First-principles data

Task: estimate the hybrid DFT (HSE06) result for orthorhombic CsCuCdS2 (Cmme).
Answer: cell volume per atom 28.1 Å³ per atom

Task: estimate the r2SCAN+rVV10 result for the (001) surface of WRu2 (I41/amd) (17.6 Å film).
Answer: electron work function 5.05 eV

Q: What does DFT (PBEsol) give for a neutral Ti vacancy (site 2 of 3) in Ti5TaN6 (C2/m) (36-atom cell, from the pure elements)?
A: The E_form is 3.08 eV.

Q: What does DFT (r2SCAN) give for orthorhombic WRuCu2Al6 (Amm2)?
A: The unit-cell edge length a is 4.313 Å, the lattice constant b is 4.274 Å and the c lattice constant is 15.18 Å.

Task: estimate the WC result for tetragonal LiGaO2 (I-42d) (remark: doubtful: it includes the strain energy of another functional's geometry).
Answer: heat of formation -1.96 eV atom⁻¹

Task: estimate the DFT (PBEsol) result for the orthorhombic Pb2SnSe3 (100) surface (Cmmm) (9.1 Å film).
Answer: electron affinity (EA) 3.84 eV

Q: What does hybrid DFT (HSE06) give for the (110) surface of Zr5Ru4Ni (P4/mmm) (4.5 Å film) (remark: doubtful: it includes the strain energy of another functional's geometry)?
A: The surface energy σ is 1.99 J/m^2.

Q: What does hybrid DFT (HSE06) give for V_Sn^0 (next to 3 C and 1 Si) in rhombohedral Sn2Si7C (R3m) (40-atom cell, from the pure elements) (remark: doubtful: it includes the strain energy of another functional's geometry)?
A: The E_form is 4.44 eV.

Task: estimate the hybrid DFT (HSE06) result for the (010) surface of WAg (Cmme) (8.9 Å film).
Answer: electron work function 4.60 eV

Task: estimate the DFT (PBEsol) result for ZnVO3 (Cmcm).
Answer: unit-cell edge length a 5.245 Å, lattice constant b 10.16 Å and c lattice constant 5.188 Å

Task: estimate the hybrid DFT (HSE06) result for the tetragonal LaPdBi2 (101) surface (P4/nmm) (8.4 Å film).
Answer: calculated bandgap 0.00 eV

Q: What does HISS+SOC give for a two-dimensional structure of orthorhombic SiTe (Cmc21) (2 layers)?
A: The calculated bandgap is 1.35 eV.
When bulk SiTe (amorphous) is measured, the optical gap is 1.24 eV (mobility edge to mobility edge transition, pump-probe reflectivity).